{"compound": "amorphous In-Ga-Zn oxide (In:Ga:Zn = 3:2:1)", "system": "In atom (bonded to 5 O; to 6 O without the defect; 2.26 Å from the defect) at an O vacancy (charge 0; the missing O was bonded to 4 In; nearest metals In at 1.7 Å, In at 2.1 Å, In at 2.1 Å, In at 2.3 Å and Ga at 3.3 Å)", "method": "HSE06 on r²SCAN geometries", "remark": "such values missed their lab check, which had only other elements; a learned potential made the glass", "quadrupole coupling C_Q of ¹¹⁵In [MHz]": -205}
{"compound": "amorphous indium gallium oxide with an atomic In:Ga ratio of 3:1", "system": "In atom (bonded to 6 O; 3.19 Å from the defect) at an O vacancy holding one H (charge -1; as H on metal; the missing O was bonded to 4 In; nearest metals In at 1.7 Å, In at 2.3 Å, In at 2.4 Å, In at 2.7 Å and In at 3.2 Å)", "method": "LAK on r²SCAN geometries", "remark": "such values missed their lab check, which had only other elements; a learned potential made the glass; it may ionize in a larger cell; metals trap two of the electrons, and in HSE06 such forms are almost never as stable as charge +1", "quadrupole coupling C_Q of ¹¹⁵In [MHz]": -224}
{"compound": "non-crystalline In–Ga–Zn oxide with [In]:[Ga]:[Zn] = 2:1:1", "system": "In atom (bonded to 6 O at 2.07 to 2.23 Å) (the higher in coupling of 2 such), defect-free, melt-quenched sample 8", "method": "LAK on r²SCAN geometries", "remark": "such values missed their lab check, which had only other elements; a learned potential made the glass; the sign means little, as η is near 1", "quadrupole coupling C_Q of ¹¹⁵In [MHz]": 132}
{"compound": "amorphous indium gallium oxide with an atomic In:Ga ratio of 2:1", "system": "In atom (bonded to 6 O; 3.38 Å from the defect) at an O vacancy holding two H (charge 0; as two H on metals; the missing O was bonded to 4 In; nearest metals In at 2.2 Å, In at 2.2 Å, In at 2.3 Å, In at 2.4 Å and Ga at 3.7 Å)", "method": "r2SCAN", "remark": "such values missed their lab check, which had only other elements; a learned potential made the glass; the sign means little, as η is near 1", "quadrupole coupling C_Q of ¹¹⁵In [MHz]": -94, "field-gradient asymmetry η": 0.90}
{"compound": "non-crystalline In–Ga–Zn oxide with [In]:[Ga]:[Zn] = 2:1:3", "system": "In atom (bonded to 5 O and 1 H; to 6 O without the defect; 2.23 Å from the defect) at an O vacancy holding one H (charge +1; as H on metal; the missing O was bonded to 1 In, 1 Ga and 2 Zn; nearest metals Zn at 1.8 Å, Zn at 1.9 Å, In at 2.2 Å, Ga at 2.3 Å and Zn at 3.4 Å)", "method": "LAK on r²SCAN geometries", "remark": "such values missed their lab check, which had only other elements; a learned potential made the glass", "quadrupole coupling C_Q of ¹¹⁵In [MHz]": 334}
{"compound": "amorphous indium zinc oxide with an atomic In:Zn ratio of 2:1", "system": "In atom (bonded to 6 O; to 5 O without the defect; 2.95 Å from the defect) at an O vacancy (charge +2; the missing O was bonded to 3 In; nearest metals In at 1.9 Å, In at 2.2 Å, In at 2.5 Å, In at 3.0 Å and In at 3.2 Å)", "method": "r2SCAN", "remark": "such values missed their lab check, which had only other elements; a learned potential made the glass", "quadrupole coupling C_Q of ¹¹⁵In [MHz]": 145, "field-gradient asymmetry η": 0.22}
{"compound": "amorphous In-Ga-Zn oxide (In:Ga:Zn = 10:1:1)", "system": "In atom (bonded to 6 O; 3.70 Å from the defect) at interstitial H (charge -1; as a hydroxyl; nearest metals Zn at 2.5 Å, In at 2.6 Å, In at 2.8 Å, In at 2.9 Å and In at 3.3 Å)", "method": "HSE06 on r²SCAN geometries", "remark": "such values missed their lab check, which had only other elements; a learned potential made the glass; it may ionize in a larger cell; metals trap two of the electrons, and in HSE06 such forms are almost never as stable as charge +1", "quadrupole coupling C_Q of ¹¹⁵In [MHz]": -149}
{"compound": "amorphous indium zinc oxide with an atomic In:Zn ratio of 5:1", "system": "In atom (bonded to 6 O at 2.06 to 2.46 Å), defect-free, melt-quenched sample 5", "method": "LAK on r²SCAN geometries", "remark": "such values missed their lab check, which had only other elements; a learned potential made the glass", "quadrupole coupling C_Q of ¹¹⁵In [MHz]": 167}
{"compound": "amorphous In-Zn oxide (In:Zn = 1:2)", "system": "In atom (bonded to 5 O at 2.02 to 2.26 Å), defect-free, quenched sample 5", "method": "LAK on r²SCAN geometries", "remark": "such values missed their lab check, which had only other elements; a learned potential made the glass; the sign means little, as η is near 1", "quadrupole coupling C_Q of ¹¹⁵In [MHz]": 248}
{"compound": "non-crystalline In–Ga–Zn oxide with [In]:[Ga]:[Zn] = 4:1:1", "system": "In atom (neighbours O at 2.07, 2.13, 2.17, 2.18, 2.33 and 2.45 Å; nearest metal Ga at 3.00 Å; 3.94 Å from the defect) at interstitial H (charge +1; as a hydroxyl; nearest metals Ga at 2.3 Å, Ga at 2.6 Å, In at 2.7 Å, Zn at 3.2 Å and In at 3.2 Å)", "method": "r2SCAN", "remark": "such values missed their lab check, which had only other elements; a learned potential made the glass; the sign means little, as η is near 1", "quadrupole coupling C_Q of ¹¹⁵In [MHz]": 237, "field-gradient asymmetry η": 0.99}
{"compound": "non-crystalline In–Ga–Zn oxide with [In]:[Ga]:[Zn] = 1:3:2", "system": "In atom (bonded to 5 O and 1 H; to 5 O without the defect; 2.10 Å from the defect) at interstitial H (charge -1; as H on metal; nearest metals Ga at 1.8 Å, In at 2.1 Å, Ga at 2.5 Å, Zn at 2.6 Å and Ga at 2.6 Å)", "method": "LAK on r²SCAN geometries", "remark": "such values missed their lab check, which had only other elements; a learned potential made the glass; usually not the lowest form at this charge", "quadrupole coupling C_Q of ¹¹⁵In [MHz]": 279}
{"compound": "non-crystalline In–Ga–Zn oxide with [In]:[Ga]:[Zn] = 3:1:1", "system": "In atom (bonded to 5 O; 3.35 Å from the defect) at interstitial H (charge -1; as H on metal; nearest metals In at 1.9 Å, In at 2.0 Å, Zn at 2.7 Å, Ga at 2.9 Å and In at 3.4 Å)", "method": "r2SCAN", "remark": "such values missed their lab check, which had only other elements; a learned potential made the glass; usually not the lowest form at this charge", "quadrupole coupling C_Q of ¹¹⁵In [MHz]": 155, "field-gradient asymmetry η": 0.46}
{"compound": "amorphous In-Ga-Zn oxide (In:Ga:Zn = 1:1:4)", "system": "In atom (with a share of the trapped electrons; neighbours O at 2.04, 2.10 and 2.16 Å; nearest metal In at 2.77 Å; 2.69 Å from the defect) at interstitial H (charge -1; as a hydroxyl; nearest metals Zn at 2.5 Å, Zn at 2.5 Å, In at 2.7 Å, Zn at 2.7 Å and Zn at 2.8 Å)", "method": "r2SCAN", "remark": "such values missed their lab check, which had only other elements; a learned potential made the glass; metals trap two of the electrons, and in HSE06 such forms are almost never as stable as charge +1; includes a lasting rearrangement of the glass", "quadrupole coupling C_Q of ¹¹⁵In [MHz]": -290, "field-gradient asymmetry η": 0.79}
{"compound": "non-crystalline In–Ga–Zn oxide with [In]:[Ga]:[Zn] = 2:3:1", "system": "In atom (bonded to 5 O; to 6 O without the defect; 3.68 Å from the defect) at interstitial H (charge -1; as a hydroxyl; nearest metals Ga at 2.1 Å, Ga at 2.3 Å, In at 2.4 Å, Zn at 2.7 Å and Zn at 3.2 Å)", "method": "r2SCAN", "remark": "such values missed their lab check, which had only other elements; a learned potential made the glass; the structure isn't a minimum in HSE06; metals trap two of the electrons, and in HSE06 such forms are almost never as stable as charge +1; the sign means little, as η is near 1", "quadrupole coupling C_Q of ¹¹⁵In [MHz]": 265, "field-gradient asymmetry η": 0.92}
{"compound": "amorphous indium zinc oxide with an atomic In:Zn ratio of 1:1", "system": "In atom (bonded to 6 O; 2.73 Å from the defect) at an O vacancy with one H 2.2 Å away (charge -1; as H on metal; the missing O was bonded to 2 In and 1 Zn; the metals nearest to the vacant site are In at 1.6 Å, In at 1.8 Å, Zn at 2.3 Å, In at 3.2 Å and In at 3.3 Å)", "method": "HSE06 on r²SCAN geometries", "remark": "such values missed their lab check, which had only other elements; a learned potential made the glass; the structure isn't a minimum in HSE06; it may ionize in a larger cell; metals trap two of the electrons, and in HSE06 such forms are almost never as stable as charge +1", "quadrupole coupling C_Q of ¹¹⁵In [MHz]": 107}
{"compound": "amorphous InGaZnO4 generated with a cooling rate of 3 K/ps", "system": "In atom (bonded to 6 O; to 5 O without the defect; 3.89 Å from the defect) at an O vacancy with one H 2.2 Å away (charge -1; as H on metal; the missing O was bonded to 1 In, 1 Ga and 2 Zn; the metals nearest to the vacant site are Ga at 1.7 Å, Zn at 1.8 Å, Zn at 2.3 Å, In at 2.4 Å and Zn at 2.9 Å)", "method": "LAK on r²SCAN geometries", "remark": "such values missed their lab check, which had only other elements; a learned potential made the glass; metals trap two of the electrons, and in HSE06 such forms are almost never as stable as charge +1", "quadrupole coupling C_Q of ¹¹⁵In [MHz]": 316}